DFT results

| Crystal | Symmetry | Case | Theory | Remark | Result |
|---|---|---|---|---|---|
| Si dangling bond (backed by two N and one O) with As in place of the Si near the interface of SiO2 on Si3N4 | - | at a depth of 0.7 Å in amorphous Si₃N₄ from interface 2 | HSE06 hybrid DFT | one site in one model | net spin magnetic moment in charge state -2 0.00 μB; shortest bond distance from the As atom, to a neighbouring N, charge state -2 1.807 angstrom; IAO partial charge on As (charge state -2) 0.47 e |
| the gas-phase reaction SeMeEt → SeMe + Et | - | - | PBE0-D3(BJ) | - | bond dissociation energy at 298 K (as an enthalpy) 249.5 kJ/mol; entropy of reaction at 298 K and 1 bar 170 J/(mol K) |
| rocksalt MgO with 4 Mg replaced by Be in a supercell of 16 formula units | - | monodomain at 0 K and constant strain, one unstressed quasi-random configuration, SG P1, pseudocubic lattice parameters a ≤ b ≤ c | DFT (PBEsol) | the same calculation in r2SCAN+rVV10 missed its lab check; r2SCAN+rVV10 misses the rise in permittivity seen in real (Be,Mg)O films | orientationally averaged static dielectric constant 10.2; static κ along the a axis 9.81; ε_b(0) 10.3; total (ionic + electronic) dielectric constant in the c direction 10.6 |
| orthorhombic hafnium dioxide | Pca2₁, orthorhombic | point defect Ti_Hf | r2SCAN with HSE06 band edges | this method missed its lab check | lowest stable net charge -2 e |
| Ru(cyclo[CCH2CH2CHCHCH2CH2CH]) adsorbed on Ru(0001) | - | - | rev-vdW-DF2 | - | adsorbate net charge from Bader charge analysis -0.22 e; work function change upon adsorption at one adsorbate per 1.02 nm² -1.14 eV; highest harmonic wavenumber of the adsorbate 3021 1/cm |
| a-InZnO (In:Zn = 1:5) | - | 60 Zn atoms, pristine structure from quench run 2 | HSE06 on r2SCAN geometries | such values missed their lab check; a learned potential made the glass | average magnitude of the ⁶⁷Zn quadrupole coupling constant C_Q over all Zn atoms 19.8 MHz; mean absolute ⁶⁷Zn quadrupolar coupling constant C_Q over the 47 sites coordinated by 4 O atoms 20.3 MHz; mean absolute ⁶⁷Zn quadrupolar coupling constant C_Q over the 12 sites coordinated by 5 O atoms 16.0 MHz |
| the CsCl-type RuAl(110) / 6 atomic planes of rock-salt TiN(001) / CsCl-type RuAl(110) junction | - | listed from the bottom up, matched at 7:10:7 surface cells, strained by up to 0.9%, each crystal's close-packed rows turned from the last one's by 9° then 9° | r2SCAN meta-GGA | an idealized interface | interlayer distance between TiN and the upper RuAl 2.42 angstrom; nearest-neighbour N–Al spacing (minimum) between the TiN and the overlying RuAl 2.42 angstrom; nearest-neighbour N–Ru spacing (minimum) between the TiN and the overlying RuAl 2.12 angstrom; nearest-neighbour Ti–Al spacing (minimum) between the TiN and the overlying RuAl 2.79 angstrom; nearest-neighbour Ti–Ru spacing (minimum) between the TiN and the overlying RuAl 2.25 angstrom |
| the aqueous cleavage of the Si-H bond of Si(SiH3)(CH3)(OH)-H (a cluster model of silicon with carbon) by HF2⁻ | - | 3 further explicit waters, etchant at 1 mol/L, associative path | PBE0-D3(BJ)/SMD//B3LYP-D4 | this method missed its lab check; the change with temperature is unreliable | log10 of the pseudo-first-order Eyring rate constant per bond in s⁻¹ at 80 °C and 1 mol/L etchant 2.1 |
| In₀.₅Al₀.₅As grown pseudomorphically on In₀.₅Ga₀.₅As(001) | - | In atom (bonded to 4 As at 2.62 Å; 2.2 Å into the In0.5Ga0.5As from the interface) in a stack | PBEsol ΔSCF on HSE06 geometries | atoms' shifts narrowly missed their lab check; one small model of the interface; the alloy is an ordered stand-in | ΔE_B(In 3d) referenced to the average line position inside the In₀.₅Ga₀.₅As 0.02 eV; ΔE_B(In 3d, initial state) relative to the In₀.₅Ga₀.₅As interior mean 0.01 eV; final-state contribution to the In 3d core-level shift relative to the mean line inside the In₀.₅Ga₀.₅As 0.01 eV |
| tetragonal BaMgSi | P4/nmm, tetragonal | r2SCAN-relaxed structure | HSE06 + Boltzmann transport with a constant relaxation time | the same calculation in r2SCAN missed its lab check on Hall coefficients for a constant mean free path; its Fermi surface is small, so slight doping could change this greatly; the mean Hall coefficient's sign depends on the scattering that is assumed; so anisotropic that a polycrystal's value can lie far from the mean | initial slope dρ_H/dB of the ordinary Hall resistivity for B ∥ a at 295 K (negative if electron-like) -39.0 ×10⁻¹⁰ m³/C; R_H (ordinary, B → 0, B ∥ c, T = 295 K, negative if electron-like) -57.9 ×10⁻¹⁰ m³/C; ordinary ⟨R_H⟩ (295 K, B → 0, orientation average) -45.3 ×10⁻¹⁰ m³/C |
| interstitial Cl in amorphous InGaZnO4 (cooled at 270 K/ps) | - | at a site where it rests at charge -1 as a chloride ion, with Cl bonded to Zn at 2.38 Å, Zn at 2.41 Å, In at 2.67 Å, Fermi level at the conduction band minimum, against ½Cl2 | HSE06 hybrid DFT | a learned potential made the glass; not checked against measurements; one site in one model; includes a lasting rearrangement of the glass | charged-state formation energy (q = -1) -0.87 eV |
| gaseous SbFCl | - | name: chlorofluoroantimony | ωB97M-V//ωB97X-D3(BJ) | not checked against measurements; a ground state's spin is unsure | adiabatic electron affinity (EA_a) 1.66 eV; anion vertical detachment energy 1.78 eV |
| corundum (aluminium oxide) | - | (Cl_O + Ge_Al) complex, charge 0, atom: Ge with 5 O at 1.95 to 2.42 Å and 1 Cl at 2.46 Å, part of the defect | r2SCAN meta-GGA | - | ground-state Bader charge of Ge 1.36 e |
| polar o-ZrO₂ co-doped on the cation sublattice with Lu (6.25%) and Nb (6.25%) | - | cell relaxed to zero stress, single Zr₂₈Lu₂Nb₂O₆₄ SQS, all units switched together through Pbcm, oxygen penetrating the cation planes | r2SCAN meta-GGA | not checked against measurements | polarization reversal barrier 137.2 meV per formula unit; energy of the switched state referenced to the as-built state, dopants staying on the same sites 0.4 meV per formula unit; P_s = ΔP/2 along the c axis 67.9 μC cm⁻² |
| GaSb | F-43m | interstitial Li at the coherent twin boundary on (111), a rotation twin, charge +1 | HSE06 on r2SCAN geometries | not checked against measurements | minimum segregation energy over sites in the planar fault, for the side of the polar fault on which the defect has the lower energy, negative if bound to the fault -0.010 eV |
| amorphous SiO2 with 4.1 OH per nm² | - | reaction O-H* + SiH3(NEt2) → O-SiH3* + HNEt2 (first ligand exchange), 1.45 nm² cell | rev-vdW-DF2//r2SCAN+rVV10 | not checked against measurements; one patch of a glass that a learned potential made | pre-reaction adsorption energy, negative when bound -1.10 eV; energy of the separated products relative to the separated reactants -0.64 eV; E(separated products, best site found) − E(separated reactants) -0.76 eV; energy change from separated reactants to products still adsorbed on the surface -1.14 eV; energy needed to release the adsorbed product into the gas phase 0.50 eV |